First-principles data

SevenNet-l3i5 (machine-learned potential) predicts that monoclinic Mg$_{3}$Pd$_{6}$Ag$_{2}$Au [C2/m] (biaxially strained by -0.8% in the (001) plane) has a lowest optical phonon frequency at Γ (imaginary shown as negative) of 57.59 cm^-1.